DFT results

formula & space group & theory & total magnetic moment per atom [Bohr magnetons per atom] \\
\hline
SrInRuO5 & P21/c & r²SCAN & 0.0 \\
cubic Ni2FeGe (nickel iron germanide) & Fm-3m & r²SCAN & 0.0 \\